We ran DD-PBE0 on r2SCAN geometries on an extra Ni atom in amorphous Si2N2O (charge +1, Fermi level at mid-gap, mean over cells' lowest sites) (remark: not checked against measurements; a learned potential made the glass; the guest binds to a flaw of the glass in some cells) and found that its solution energy with a gas-phase Ni atom as reference is -2.14 eV.

When potassium replacing silicon in Si2Ti (Cmcm) (lowest-energy inequivalent site) is calculated with RPBE on r2SCAN geometries (remark: not checked against measurements), the K impurity formation energy, referenced to bulk K and bulk Si is 5.46 eV.

When silver replacing nitrogen in N2TaTi (I4_1/amd) (ordered alloy) is calculated with optB86b-vdW on r2SCAN geometries (remark: not checked against measurements), the dissolution energy of Ag with bulk Ag and N2 as reference states is 8.15 eV.

When interstitial Fe in MoSi2 (I4/mmm) is calculated with PBEsol on r2SCAN geometries (remark: not checked against measurements; may not be converged with the cell's size), the heat of solution of Fe from bulk iron is 3.36 eV.

When an extra Sb atom in amorphous La2O3 (charge -1, Fermi level at mid-gap, mean over cells' lowest sites) is calculated with r²SCAN (remark: not checked against measurements; a learned potential made the glass; the glass settled further in some cells), the insertion energy relative to bulk Sb is 0.96 eV and the solution energy with a gas-phase Sb atom as reference is -1.58 eV.

When Sb_i in amorphous W36Si14N50 (relaxed from the largest voids, site-averaged) is calculated with PBEsol on r2SCAN geometries (remark: not checked against measurements; a learned potential made the glass; the glass settled further at some sites), the insertion energy relative to bulk Sb is 0.89 eV.

When Hf on V's site in VN (P-6m2) (rich limits set by the pure elements or spontaneous vacancies, ignoring other compounds) is calculated with optB86b-vdW on r2SCAN geometries (remark: not checked against measurements), the heat of solution of bulk hafnium at the V-rich limit is 0.94 eV and the heat of solution of bulk hafnium at the N-rich limit is -1.79 eV.

When interstitial iron in NZr (Fm-3m) is calculated with PBEsol on r2SCAN geometries (remark: not checked against measurements), the heat of solution of Fe from bulk iron is 6.28 eV.

We ran PBEsol on r2SCAN geometries on titanium replacing niobium in NbSi2 (P6_222) (chemical potentials bounded by the elemental phases or spontaneous vacancy formation, competing compounds not considered) (remark: not checked against measurements) and found that its heat of solution of bulk titanium at the Nb-rich limit is -0.09 eV and its heat of solution of bulk titanium at the Si-rich limit is -2.07 eV.

When Rh_i in amorphous Ga2O3 (net charge +1, Fermi energy at midgap, cell average over ground-state sites) is calculated with r²SCAN (remark: not checked against measurements; a learned potential made the glass), the insertion energy relative to bulk Rh is 0.73 eV and the solution energy with a gas-phase Rh atom as reference is -4.67 eV.

When interstitial germanium in N6Ta5 (P6_3/mcm) is calculated with r²SCAN (remark: not checked against measurements; the ideal crystal is unstable in this method), the heat of solution of Ge from bulk germanium is 4.90 eV.

When interstitial germanium in B2Ti (P6/mmm) is calculated with RPBE on r2SCAN geometries (remark: not checked against measurements; may not be converged with the cell's size; it pushes an atom of B off its site), the heat of solution of Ge from bulk germanium is 9.53 eV.

We ran RPBE on r2SCAN geometries on indium replacing scandium in AlSc (Pm-3m) (remark: not checked against measurements) and found that its In impurity formation energy, referenced to bulk In and bulk Sc is 1.30 eV.

When Co_i in amorphous As2Se3 (net charge +3, Fermi energy at midgap, cell average over ground-state sites) is calculated with HSE06 on r2SCAN geometries (remark: not checked against measurements; a learned potential made the glass; charge or spin leaves the guest in some cells; an electronic state is unsure; the guest binds to a flaw of the glass in some cells; this method may prefer other sites), the solution energy with a gas-phase Co atom as reference is -1.97 eV.

When interstitial antimony in SiTi (Pnma) is calculated with r²SCAN (remark: not checked against measurements; it pushes an atom of Si off its site), the heat of solution of Sb from bulk antimony is 5.94 eV.

We ran RPBE on rescaled r2SCAN geometries on interstitial oxygen in N5Ta4 (I4/m) (most favorable position, O surrounded by 3 Ta and 4 N atoms, with respect to O in gaseous O2) (remark: not checked against measurements) and found that its solution energy without ZPE correction is 1.27 eV and its solution energy E_sol with r²SCAN ZPE is 1.34 eV.

We ran PBEsol on r2SCAN geometries on an interstitial Ga atom in densified a-SiO2 (charge state 0, ground-state site in each structural model, averaged over models) (remark: not checked against measurements; the glass is a bond-switching model) and found that its insertion energy relative to bulk Ga is 2.60 eV and its solution energy with a gas-phase Ga atom as reference is -0.46 eV.

We ran r2SCAN on r2SCAN+rVV10 geometries on one HCl molecule in GeS2 in the amorphous state (most favorable site in one cell, center to nearest glass atom 2.92 Å before insertion, shortest contact after insertion 2.12 Å for H–S) (remark: not checked against measurements; a learned potential made the glass; for the intact gas, which may also react with the glass) and found that its solution energy E_sol (gas-phase reference, negative = bound) is -0.10 eV.

We ran PBEsol on r2SCAN geometries on potassium replacing aluminum in AlNi (Pm-3m) (chemical potentials bounded by the elemental phases or spontaneous vacancy formation, competing compounds not considered) (remark: not checked against measurements) and found that its heat of solution of bulk potassium at the Ni-rich limit is 4.65 eV and its heat of solution of bulk potassium at the Al-rich limit is 5.77 eV.

When platinum replacing carbon in CW (P-6m2) (chemical potentials bounded by the elemental phases or spontaneous vacancy formation, competing compounds not considered) is calculated with r²SCAN (remark: not checked against measurements), the heat of solution of bulk platinum at the W-rich limit is 7.75 eV and the heat of solution of bulk platinum at the C-rich limit is 8.21 eV.

When lithium replacing nickel in NiSi2 (Fm-3m) is calculated with PBEsol on r2SCAN geometries (remark: not checked against measurements), the Li impurity formation energy, referenced to bulk Li and bulk Ni is 2.61 eV.

When one H2O molecule in amorphous CaMgSi2O6 (at one cell's lowest site, centred 2.16 Å from the nearest atom of the undisturbed glass, closest contact H to O 1.51 Å) is calculated with r2SCAN+rVV10 (remark: not checked against measurements; a learned potential made the glass; bonds of the glass change; for the intact gas, which may also react with the glass), the solution energy E_sol (gas-phase reference, negative = bound) is -1.08 eV and the zero-point correction to the dissolution energy is 0.13 eV.

We ran r²SCAN on an extra Co atom in low-density amorphous SiO2 (net charge +2, Fermi energy at midgap, cell average over ground-state sites) (remark: not checked against measurements; the glass is a bond-switching model) and found that its insertion energy relative to bulk Co is 4.28 eV and its solution energy with a gas-phase Co atom as reference is -0.35 eV.

When interstitial beryllium in CMo2 (Pbcn) is calculated with optB86b-vdW on r2SCAN geometries (remark: not checked against measurements), the heat of solution of Be from bulk beryllium is 1.65 eV.